Simulation summary

- pristine RuAl (110) facet, Ru atom (in C12H13Ru; bonded to 7 C, and to 2 Al and Ru of the surface) of reacted (benzene)(1,3-cyclohexadiene)ruthenium (split into C12H13Ru (on Al and Ru) and H (on Ru)), at a coverage of 1.00/nm²: RPBE ΔSCF on r²SCAN+rVV10 geometries (remark: not checked against measurements; other products may be lower; less sure for a transition metal in a compound) core-level Ru 3d5/2 binding-energy shift (relative to Ru bonded to 10 C in gaseous Ru(C6H6)(chd), after adding the adsorbate-free surface's work function) -0.87 eV